## ZnO, Cu-vacancy pair (CuZn–VZn), charge -2, spin 1/2, about Cs symmetry, nucleus: Zn with 4 O at 1.95 to 1.98 Å, 3.23 Å from the atom with the most spin, mean of 2 alike
HSE results
remark: the isotropic part lacks core polarization
principal ⁶⁷Zn hyperfine value (smallest in size): -0.87 MHz
principal ⁶⁷Zn hyperfine value (middle in size): -1.09 MHz
principal ⁶⁷Zn hyperfine value (largest in size): -1.14 MHz

## InGaZnO4 [P2/m], Li on Zn's site next to N on O's site, Ga and Zn ordered in rows, charge +1, spin 1/2, on the O site with 2 Ga and 2 Zn at a mean 2.03 Å, about C1 symmetry, nucleus: Zn with 4 O at 1.95 to 2.21 Å, 2.34 Å from the atom with the most spin
HSE results
remark: this charge is never the stable one; the isotropic part lacks core polarization
principal ⁶⁷Zn hyperfine value (smallest in size): 4.07 MHz
principal ⁶⁷Zn hyperfine value (middle in size): 7.15 MHz
principal ⁶⁷Zn hyperfine value (largest in size): 16.6 MHz